Computed values

(SF₃)(BF₄) in Pnma, #62 was studied in BSE on r2SCAN, where its linear dichroism in S K-edge XAS equals 2.02 Mb and its BSE core-exciton binding energy of the first S K-edge peak equals 7.4 eV.
(SOF₃)(BF₄) in P3m1, #156 was studied in BSE on r2SCAN, where its linear dichroism in S K-edge XAS equals 1.86 Mb and its BSE core-exciton binding energy of the first S K-edge peak equals 6.3 eV.